DFT results

The reaction C4H11O3Si* + H* → C4H10 + H2O3Si* at a full inhibitor layer of butyltrihydroxysilane (bound by Si(nBu)(OH)3 + OH* → SiC4H11O3* + H2O; 3.6 per nm²) on amorphous Al2O3 film surface with an areal OH density of 7.2/nm² (A = 1.11 nm² per cell) was studied in rev-vdW-DF2//r²SCAN+rVV10 (remark: r2SCAN+rVV10 missed its lab check on layers' densities and losses; one patch of a glass that a learned potential made; the slab has a lower form), where its reaction energy (to the adsorbed products) equals -0.42 eV, its reaction energy (to the separated products) equals -0.05 eV and its desorption energy of the gaseous product equals 0.37 eV.

Within HSE06-D3(BJ)//r²SCAN+rVV10, the reaction O-ZrCl3* + H2O + H2O → O-ZrCl2(OH)* + HCl + H2O (co-reactant's ligand exchange; following O-H* + ZrCl4 → O-ZrCl3* + HCl; the grafted Zr is bonded to one O and one OH of the surface) on OH-terminated α-cristobalite SiO2(101), 4.9 single SiOH/nm² (A = 1.63 nm² per surface cell) (remark: r2SCAN+rVV10 missed its lab check on barriers) is found to have an activation barrier (from the adsorbed state) of 1.30 eV, a transition-state energy (relative to the separated reactants) of -0.46 eV, a reverse barrier (from the adsorbed products) of 0.20 eV and an overall barrier (largest rise from any state to a later one, desorption included) of 2.07 eV.

Within r2SCAN, a Ga atom (bonded to 4 O; 3.68 Å from the defect) at an O vacancy holding one H (charge -1; as H on metal; the missing O was bonded to 1 In, 1 Ga and 1 Zn; nearest metals Zn at 1.6 Å, Ga at 2.1 Å, In at 2.7 Å, In at 3.6 Å and In at 3.7 Å) in low-density amorphous InGaZnO4 (5.24 g/cm³) (remark: such values missed their lab check; a learned potential made the glass; metals trap two of the electrons, and in HSE06 such forms are almost never as stable as charge +1; includes a lasting rearrangement of the glass) is found to have a quadrupole coupling C_Q of ⁷¹Ga of 13.6 MHz and a field-gradient asymmetry η of 0.58.

Within rev-vdW-DF2, the band of the Si-Cl stretch of Cl bonded to Si (mixed with the motion of the slab's own bonds; one mode per cell) at the reacting site after the step SiH3Cl(g) → SiH3* + Cl* (at two bonded surface atoms (bare Si and bare Si)) on otherwise H-covered Si(110) (1.3 nm² cell) (remark: not checked against measurements; the product may have lower forms) is found to have an infrared intensity (per cell, field normal to the surface) of 4.7 km/mol.

MoO2/Mo(321) was studied in r²SCAN+rVV10//rev-vdW-DF2 (remark: the same calculation in rev-vdW-DF2 missed its lab check), where its adsorption energy (negative if bound) equals -8.03 eV and its formation energy (against Mo(s), H2O(g) and H2(g)) equals -3.59 eV.

the aqueous cleavage of the Ge-H bond of Ge(SiH3)F2-H (a cluster model of SiGe) by F⁻ (3 further explicit waters, etchant at 1 mol/L, associative path) was studied in LC-ωPBE-D3(BJ)/SMD//B3LYP-D4 (remark: this method missed its lab check; the change with temperature is unreliable; ωB97M-V's barriers for Ge and SiGe are far above those from measured etch rates), where its log10 of the Eyring rate per bond in s⁻¹ (80 °C, 1 mol/L of etchant) equals -10.5.

Within RPBE on PBEsol geometries, Ta-site Ge impurity at the screw dislocation (b = 1/2⟨111⟩) in Ta [Im-3m] (1/2⟨111⟩ dislocation, line along ⟨111⟩, one defect every 8.5 Å along the dislocation) (remark: the same calculation in r2SCAN missed its lab check) is found to have a binding energy to the dislocation (positive if they attract) of 0.44 eV.

Within optB88-vdW//rev-vdW-DF2, the reaction Ta(CH3)* + H* → Ta* + CH4* on N-terminated ε-TaN(10-11) (remark: this method puts whole depositions too far uphill) is found to have a reaction energy (each species adsorbed separately) of 1.26 eV.

CaF2-type AuAl2(110) with a single adsorbed N atom per supercell (in-plane cell area 153 Å²) was studied in PBEsol+SOC + Boltzmann transport (remark: the same calculation in r2SCAN missed its lab check on pure metals; the bare face reconstructs in this cell; includes a change of the whole surface's reconstruction), where its diffuseness 1 - p of electron scattering (share of drift momentum lost, 0 if specular) equals 0.672, its added resistivity times thickness per surface of a thick film (averaged over current directions) equals 13.41 μΩ cm nm, its added resistivity times thickness per surface of a thick film (current along [1-10]) equals 15.10 μΩ cm nm, its added resistivity times thickness per surface of a thick film (current along [001]) equals 11.72 μΩ cm nm, its diffuse-scattering cross-section per defect equals 61.5 Å² and its rise in resistivity times thickness over the clean surface's, scaled to one defect per nm² equals 12.26 μΩ cm nm.

a 6-atom Al cluster on monolayer h-BN (lowest form found, unreacted with the surface) was studied in HSE06+D3(BJ)//r²SCAN+rVV10 (remark: the same calculation in r2SCAN+rVV10 missed its lab check), where its binding energy per atom against isolated adatoms (positive if bound) equals 1.66 eV, its binding energy per atom against free atoms (positive if bound) equals 2.09 eV and its energy to split into adsorbed clusters of 4 and 2 atoms equals 3.34 eV.

Ge [Fd-3m] (under [100] uniaxial compressive stress) was studied in r2SCAN, where its distance between the Ge-Ge neighbours that the load stretches most (at 22% compressive strain) equals 2.455 Å.

the intermediate in the aqueous cleavage of the Si-O bond of Si(OSiH3)2(CH3)-OSiH3 (a cluster model of a low-k organosilicate) by water (helped by NH3) (3 further explicit waters, etchant at 1 mol/L, associative path; at this point: adduct) was studied in ωB97M-V/SMD//B3LYP-D4, where its Si-O Wiberg bond order (bond to the leaving group) equals 0.49, its intrinsic atomic orbital charge on the central Si equals 1.75 e and its intrinsic atomic orbital charge on the leaving O equals -1.01 e.

CHNH on the mixed aluminum/cobalt-terminated CoAl (110) surface was studied in rev-vdW-DF2 (remark: this method missed its lab check), where its formation energy (against CH4(g), NH3(g) and H2(g)) equals 0.63 eV.

the gas-phase dissociative ionization e⁻ + BCl(OH) → BCl + OH⁺ + 2 e⁻ was studied in B2GP-PLYP-D3(BJ)//ωB97X-D3(BJ) (remark: not checked against measurements), where its thermochemical threshold energy at 0 K equals 17.63 eV.

Within transition-state theory on ωB97M-V//r²SCAN+rVV10, the reaction triazole → C2H2N3* + H* (by N-H scission, opening one of the surface's Si-N bonds; triazole = 1,2,4-triazole) on amorphous Si3N4 film surface with NH2 and NH site densities of 4.3 and 4.3 nm⁻², respectively (A = 1.16 nm², P = 10 Pa) (remark: r2SCAN+rVV10 missed its lab check on sticking probabilities; a lower path may exist; an unconfirmed saddle; its edge-sharing tetrahedra may be unusually reactive; one patch of a glass that a learned potential made; the slab has a lower form; with estimated vibrations) is found to have a Arrhenius activation energy of the reaction from the adsorbed state (250 °C) of 0.93 eV, a log10 of the rate constant of the reaction from the adsorbed state in s⁻¹ (250 °C) of 3.4, a log10 of the reverse rate constant in s⁻¹ (250 °C) of 5.4 and a log10 of the forward rate per site in s⁻¹, ignoring the reverse reaction (250 °C) of 0.4.

The intrinsic stacking fault (ISF) on (111) in InSb [F-43m] (normal strain of −3% across the plane (negative = compressive), σ_⊥ held at the resulting value and its work included) was studied in PBEsol on r²SCAN geometries (remark: not checked against measurements), where its fault energy equals 43.0 mJ/m².

Within HSE06, V_Ge in tetragonal GeO2 (charge -1, spin 1/2, about Cs symmetry, nucleus: Ge with 6 O at 1.77 to 1.96 Å, 3.48 Å from the atom with the most spin, mean of 2 alike) (remark: the state is in doubt; the isotropic part lacks core polarization) is found to have an isotropic ⁷³Ge hyperfine coupling a of -0.58 MHz and an axial ⁷³Ge hyperfine coupling b (A∥ = a + 2b) of -0.11 MHz.

Within HSE06 on r²SCAN geometries, a Zn atom (bonded to 4 O at 1.88 to 2.08 Å) in amorphous Ga-Zn oxide (Ga:Zn = 1:5) (defect-free, quenched sample 2) (remark: such values missed their lab check; a learned potential made the glass) is found to have a quadrupole coupling C_Q of ⁶⁷Zn of 31.5 MHz.

Within RPBE//rev-vdW-DF2, SiHI3(ads) → SiI3(ads) + H(ads) on Si-terminated NbSi2(10-12) (remark: not checked against measurements; an adsorbate has partly split) is found to have a reaction energy (each species adsorbed separately) of -0.64 eV.

Within PBEsol, gamma-TiAl [P4/mmm] (remark: not checked against measurements) is found to have an electron-phonon coupling constant λ of 0.425, a transport electron-phonon coupling constant λ_tr (along a) of 0.405, a transport electron-phonon coupling constant λ_tr (along c) of 0.703 and a logarithmic average phonon energy ω_log of 20.9 meV.

Within HSE06, Ca_Mo in molybdenite (MoS2) [P63/mmc] (remark: a further charge may be stable) is found to have a highest stable charge of 0.00 e.

Within scalar-relativistic MP2, a free pair of neutral niobium and tantalum atoms (zero of energy at infinitely separated atoms, lowest electronic state obtained) (remark: not checked against measurements; lacks spin-orbit coupling, which matters here; less sure, as one determinant describes the pair poorly; far from CCSD(T), as second order isn't enough) is found to have an interaction energy (2 Å apart) of -7.720 eV.

Sb_In in InP (q = +2) was studied in PBEsol (partly with r²SCAN force constants) + T-matrix (remark: not checked against measurements; the defect's scattering is probably a little low; a weak resonance can come from the cell's size), where its resonant phonon-scattering frequency equals 2.7 THz.

Within r²SCAN+rVV10, a shorted capacitor of polar (Pca21) Hf0.5Zr0.5O2 (001) between W(110) electrodes (8 cation planes thick, ordered alloy, bcc W strained to fit the film, abrupt single-domain model, polarization counted from cubic fluorite, with 1 O removed for each outermost cation at its top interface, polarized toward the top interface, planes counted from the interface that the polarization points away from) (remark: not checked against measurements) is found to have an out-of-plane polar cation-anion offset in cation plane 2 of 0.23 Å, an out-of-plane polar cation-anion offset in cation plane 3 of 0.24 Å, an out-of-plane polar cation-anion offset in cation plane 4 of 0.24 Å, an out-of-plane polar cation-anion offset in cation plane 5 of 0.24 Å, an out-of-plane polar cation-anion offset in cation plane 6 of 0.24 Å and an out-of-plane polar cation-anion offset in cation plane 7 of 0.23 Å.

Within HSE06 on r²SCAN+rVV10 geometries, a free-standing (010) film of 5 cation layers cut from monoclinic (P21/c) Hf0.5Zr0.5O2 (Hf and Zr in alternate planes, bare) (remark: not checked against measurements; it may have no barrier to the lower form; only metastable; the k-mesh can miss a band edge) is found to have an ionisation energy (face with the higher vacuum level) of 8.52 eV, an ionisation energy (face with the lower vacuum level) of 8.35 eV, an electron affinity (face with the higher vacuum level) of 3.69 eV, an electron affinity (face with the lower vacuum level) of 3.52 eV and a calculated band gap (counting any surface states) of 4.83 eV.

Within r²SCAN+rVV10//rev-vdW-DF2, cyclo-CH(SiCl3)CHCHCHCH adsorbed on the Co/Si-terminated CoSi2(110) surface (remark: the same calculation in rev-vdW-DF2 missed its lab check) is found to have an adsorption energy (negative if bound) of -1.81 eV and a formation energy (against HCl(g), SiH4(g), CH4(g) and H2(g)) of 2.27 eV.

Within r²SCAN+rVV10, Y–Ge co-doped polar o-phase Hf0.5Zr0.5O2 (Pca2_1) with Y on 6.25% and Ge on 3.12% of cation sites, compensated by vacancies on 1.56% of O sites (unstressed, one Zr15Hf14Y2GeO63 SQS, uniform polarization inversion, polar → tetragonal → reversed polar) (remark: not checked against measurements) is found to have a switching barrier of 42.1 meV per formula unit, an energy of the reversed state relative to the start, with the dopants left in place of 25.7 meV per formula unit and a spontaneous polarization (half the charge switched along c) of 45.3 μC/cm².

gaseous ZnCp⁺ (singlet, cation of: (cyclopentadienyl)zinc) was studied in ωB97X-D3(BJ), where its Hirshfeld charge on the Zn atom equals 0.86 e and its Hirshfeld charge on the cyclopentadienyl ligand equals 0.14 e.

Within scalar-relativistic CCSD(T), a free pair of neutral zinc and barium atoms (zero of energy at infinitely separated atoms, lowest electronic state obtained) (remark: not checked against measurements) is found to have an interaction energy (1.6 Å apart) of 18.29 eV, an interaction energy (1.8 Å apart) of 9.817 eV, an interaction energy (2 Å apart) of 5.668 eV, an interaction energy (2.2 Å apart) of 3.514 eV, an interaction energy (2.4 Å apart) of 2.252 eV and an interaction energy (2.6 Å apart) of 1.450 eV.

Within HSE06 ΔSCF on r²SCAN+rVV10 geometries, a C atom (bonded to 3 H and N; one of 8 alike) of gaseous tetrakis(dimethylamino)silane (Si(NMe2)4) (free molecule) is found to have a core-level C 1s binding energy (from the vacuum level, calibrated to one measured line) of 291.00 eV and a core-level C 1s binding-energy shift (relative to C bonded to 4 H in gaseous CH4) of 0.16 eV.

Within ωB97M-V//ωB97X-D3(BJ), the unimolecular decomposition of the isolated, weakly bound HfF2(NH3)⁻ complex to HfF(NH3)⁻ and atomic F (remark: not checked against measurements; a ground state's spin is unsure) is found to have a dissociation energy at 0 K of 6.86 eV.

zincblende AlN with 25% Sb cation substitution (zero pressure, one Al36Sb12N48 SQS) was studied in r²SCAN+rVV10, where its volume per cation site equals 23.69 Å³.